Computed values

formula & symmetry & case & method & result \\
\hline
Cs2KNaOAt2 & Immm & - & DFT (PBEsol) & incompressibility 13 GPa \\
RhZr4Ge & I422, tetragonal & - & OFR2 & formation energy per atom -0.64 eV per atom \\
6H-SiC & - & (10-10) in-plane biaxial strain of +0.5% & r2SCAN meta-GGA & total energy per atom referenced to zero strain 0.919 meV/atom; avg. in-plane stress (+ = tension) 2.830 GPa \\
B2 ZnRh & - & fixed RhAl cell & HSE06 hybrid DFT & calculated electronic band gap 0.00 eV \\